DFT results

At the HSE06 hybrid DFT level, monoclinic CdSn2I6 in C2/m, no. 12 shows a theoretical electronic band gap of 2.20 eV.
According to HSE06+D3(BJ), hexagonal WNbS2Se2 in P-6m2, no. 187 (at the lattice parameters of WVS2Se2) has a theoretical electronic band gap of 0.00 eV.